Ti4CuPd (P4/mmm)
functional: DFT-PBE
spin polarization near EF: 3.35 %
maximum spin magnetic moment on a single atom: 0.262 μ_B

La2ScFeO6 (P4/mmm)
functional: DFT-PBEsol
remark: doubtful
spin polarization near EF: -77.85 %
maximum spin magnetic moment on a single atom: 2.109 μ_B